First-principles data

[scalar-relativistic ωB97M-V] isolated neutral Cs–Bi atom pair, pair energy minus the sum of the isolated-atom energies, lowest state found (remark: not checked against measurements): energy relative to the separated atoms at R = 0.9 Å = 631.9 eV, energy relative to the separated atoms at R = 1 Å = 406.4 eV, energy relative to the separated atoms at R = 1.1 Å = 267.1 eV
[transition-state theory on rev-vdW-DF2//r²SCAN+rVV10] a-Al2O3 slab with 7.2 surface OH per nm², Mo(CO)6 adsorbed on a full inhibitor layer of methanesulfonic acid (bound by MeSO3H + OH* → CH3SO3* + H2O; 3.6 per nm²), less one molecule per cell,, surface cell area 1.11 nm² (remark: not checked against measurements; one patch of a glass that a learned potential made; the slab has a lower form; with estimated vibrations): Arrhenius E_a for molecular desorption at 250 °C = 0.40 eV, 150 °C rate constant for desorption as the intact molecule, as log10(k/s⁻¹) = 11.6, 250 °C rate constant for desorption as the intact molecule, as log10(k/s⁻¹) = 12.5
[r²SCAN+rVV10] amorphous SiO2 with 1.4 free OH per nm², ligand transfer O* + CCl4 → O-CCl3* + Cl*, which hands Cl to a top Si atom (originally bonded to 4 O), 1.45 nm² supercell (remark: one patch of a glass that a learned potential made; the site is in a strained three-membered ring; the surface is metastable, as it has a lower form): d(Cl–Si) of the new bond in the product = 2.07 Å, d(C–O) of the new bond in the product = 1.35 Å
[rev-vdW-DF2] Al(N(CH3)2)2[CH3C(NCH3)2] surface species on the Al/Ni-terminated (110) facet of NiAl, Me-amd: N,N'-dimethylacetamidinate: d_min(Al–Ni), adsorbate Al to surface Ni = 2.34 Å, shortest bond from adsorbate Al to surface Al = 2.76 Å, d_min(N–Al), adsorbate N to surface Al = 2.03 Å, longest Al–N bond in the adsorbed species = 1.97 Å, longest C–N bond in the adsorbed species = 1.48 Å, intramolecular C–C bond length of the adsorbed species = 1.51 Å
[HSE06-D3(BJ)//r²SCAN+rVV10] otherwise H-covered Si(001)-2×1, with one Ga atom just under the site, reaction Si2H6(g) → SiH3* + SiH3* (dissociative adsorption) at the two atoms of one dimer (bare Si and bare Si), 2.36 nm² cell (remark: r2SCAN+rVV10 missed its lab check on barriers): energy barrier measured from the adsorbed state = 0.55 eV, transition-state energy relative to the separated reactants = -0.08 eV, reverse barrier = 1.96 eV, energetic span of the reaction path (largest rise from any state to a later one) = 0.55 eV
[r2SCAN] indium zinc oxide (amorphous, 1 In per 5 Zn), O atom (bonded to 3 Zn; to 4 Zn without the defect; 2.82 Å from the defect) at an O vacancy holding one H (charge +1; as H on metal; the missing O was bonded to 4 Zn; nearest metals Zn at 1.8 Å, Zn at 1.8 Å, Zn at 2.4 Å, Zn at 2.9 Å and Zn at 3.1 Å) (remark: such values missed their lab check; a learned potential made the glass): C_Q(¹⁷O) = -2.55 MHz, electric-field-gradient (EFG) asymmetry η = 0.64
[ωB97M-V//r²SCAN+rVV10] H-passivated Si(110) with a single H bonded to every outermost Si atom, reaction Si-H* + SiHCl3 → Si-SiCl3* + H2, surface cell area 1.25 nm² (remark: r2SCAN+rVV10 missed its lab check on barriers): reaction barrier from the adsorbed state = 2.88 eV, transition-state energy relative to the separated reactants = 2.53 eV
[r²SCAN on rescaled PBEsol geometries] CoAl (No. 221), freestanding [100]-oriented nanowire, 0.78 nm in diameter,, 12-atom Al6Co6 repeat unit, axial transport at 300 K (remark: not checked against measurements): ballistic conductance G_b = 6.50 G₀, G_ballistic/A = 1.05 ×10¹⁵ S/m², ballistic conductance per unit area relative to bulk = 2.53, σ/σ_bulk (same constant τ) = 2.12
[B2GP-PLYP-D3(BJ)//ωB97X-D3(BJ)] gas-phase dissociative ionization e⁻ + HfCp(NMe2)2 → Hf(NMe2)2 + Cp⁺ + 2 e⁻ (remark: not checked against measurements): thermochemical threshold E_th(0 K) = 12.50 eV
[r2SCAN] θ-TaN (P-6m2), Mo on Ta's site (remark: a doubtful electronic state; not checked against measurements): defect relaxation volume = -1.6 Å^3, slope of the defect formation energy versus biaxial strain in the (001) plane (tensile positive) = 49 meV/%, dE_f/dε (uniaxial stress ∥ [100], tensile ε > 0) = 17 meV/%
[rev-vdW-DF2] bare monoclinic HfO2(-111), band of the antisymmetric C-H stretch of CH3 bonded to N (the lower in wavenumber of 2 such; one mode per cell) at the reacting site after the step SiMe3(NMe2) → SiMe3* + NMe2*, 1.3 nm² cell (remark: not checked against measurements; the product may have lower forms): per-cell infrared absorption intensity for light polarized normal to the surface = 16 km/mol
[RPBE] a single V adatom on Co(0001) (remark: the same calculation in r2SCAN+rVV10 missed its lab check on metal adatoms; functionals disagree on its spin): atomic adsorption energy with respect to the isolated atom (negative means binding) = -3.916 eV
[r2SCAN] amorphous InGaZnO4 (cooled at 270 K/ps), O atom (bonded to 2 In and 1 Ga; 3.96 Å from the defect) at interstitial H (charge -1; as H on metal; nearest metals Ga at 1.6 Å, Ga at 2.2 Å, In at 2.2 Å, Ga at 2.8 Å and Zn at 3.0 Å) (remark: not checked against measurements; a learned potential made the glass; usually not the lowest form at this charge; without the cell's charged background, about 0.2 eV higher per unit of positive charge; with the core hole its sign may differ): O 1s binding energy shift without final-state effects, relative to the O average in the defect-free film = -0.21 eV, O 1s binding energy shift without final-state effects, relative to the same atom in the absence of the defect = -0.26 eV
[TASK] V_In with 2 added H near the a-HfO2/a-In3GaZn2O8 interface, a-In3GaZn2O8 side of interface 1, d = 3.2 Å (remark: one site in one model; one charge is only metastable; the glass itself may hold the carrier; the passivant doesn't stay bonded at the defect; includes a wider rearrangement of the stack; the same calculation in HSE06 missed its lab check): defect level (+2/+1) above E_V of a-In3GaZn2O8 = -0.07 eV
[RPBE//rev-vdW-DF2] step N2H4* + F* → NH2NH* + HF* on Ir(111) with a preadsorbed F coverage of 11.6 nm⁻², supercell area of 1.03 nm²: ΔE_TS relative to the clean surface (gas-phase reference for both) = -1.05 eV
[PBEsol on r²SCAN+rVV10 geometries] unsupported 6-cation-layer Hf0.5Zr0.5O2 (100) slab cleaved from the monoclinic P21/c phase, Hf planes alternating with Zr planes, H2O coverage: 3 per 27 Å² cell on each face (remark: the same calculation in r2SCAN+rVV10 missed its lab check): surface energy per unit area (mean of both faces, relative to the crystal and free H2O at 0 K) = -0.50 J/m^2, average adsorption energy E_ads per H2O molecule, referenced to the clean slab (negative if favourable) = -1.255 eV
[ωB97M-V//ωB97X-D3(BJ)] gas-phase dissociation SbH2Et⁻ → SbHEt + H⁻ (remark: not checked against measurements; the ion is at best metastable): 0 K dissociation energy = 1.31 eV
[r²SCAN-D4/SMD//B3LYP-D4 with 12 explicit outer waters] aqueous-phase conversion of [FeCl5(H2O)]²⁻ to [FeCl6]³⁻ by uptake of Cl⁻ and loss of H2O (remark: the same calculation in ωB97M-V/SMD missed its lab check; the method's mean absolute error on like measurements is 1.9 log units): log K for binding at 25 °C = -6.5
[harmonic transition-state theory on RPBE//rev-vdW-DF2] the reaction SiBrCH3* → CH3* + SiBr* on Si-terminated TiSi(210) (axes b < c < a): log10 k_f(200 °C) in s⁻¹ = -1.6, log10 k_f(300 °C) in s⁻¹ = 1.0, log10 k_f(400 °C) in s⁻¹ = 2.8, log10 of the backward rate constant in site⁻¹ s⁻¹ at 300 °C and unit coverages = 9.6
[r²SCAN+rVV10] Mo6 on S-deficient monolayer MoS2 (freestanding, one S vacancy per 16 top S sites), most stable flat-lying geometry (remark: the flat form isn't level): min. d(Mo–Mo), intracluster = 2.20 Å, minimum distance to surface S atoms = 2.43 Å, total Bader charge of the cluster = 1.94 e, cluster net spin magnetic moment from Hirshfeld analysis = 0.0 μ_B, cluster–substrate binding energy excluding the relaxation of the detached cluster (positive = bound) = 8.54 eV
[harmonic transition-state theory on r²SCAN+rVV10//rev-vdW-DF2] SiI3N(CH3)2* dissociation to N(CH3)2* and SiI3* on the Si termination of ZrSi2(021) (c < a < b setting) (remark: the same calculation in rev-vdW-DF2 missed its lab check on barriers; the path may rise further; only an estimate, as no saddle converged): log10 k_f(200 °C) in s⁻¹ = 11.2, log10 k_f(300 °C) in s⁻¹ = 11.3, log10 k_f(400 °C) in s⁻¹ = 11.4, log10 of the backward rate constant in site⁻¹ s⁻¹ at 300 °C and unit coverages = -1.2, log₁₀ of the surface reaction probability per collision from the gas phase at 300 °C = 0.0
[vdW-DF2] hexafluoroacetylacetone (enol) adsorbed on bare TiN(100), coverage 0.86 per nm², reacted: split into C5H2O2F5 (on Ti) and F (on Ti), 1 C-F bond opened (remark: the same calculation in r2SCAN+rVV10 missed its lab check; other products may be lower): E_ads for reactive adsorption from the gas phase (negative if exothermic) = -4.11 eV
[ωB97M-V//ωB97X-D3(BJ)] gas-phase dissociation PH2(NHtBu)⁺ → PH2 + NHtBu⁺ (rearranged) (remark: not checked against measurements): 0 K dissociation energy = 0.10 eV
[PBEsol on rescaled r²SCAN geometries] CoSi2 (No. 225), freestanding [110]-oriented nanowire, 0.46 nm in diameter,, 5-atom Co2Si3 repeat unit, axial transport at 300 K (remark: not checked against measurements; functionals differ widely on its moments; very sensitive to the Fermi level): ballistic conductance G_b = 2.97 G₀, G_ballistic/A = 1.38 ×10¹⁵ S/m², ballistic conductance per unit area relative to bulk = 1.72, σ/σ_bulk (same constant τ) = 1.22, G↑/(G↑ + G↓) in the ballistic limit (↑ = majority spin) = 41 %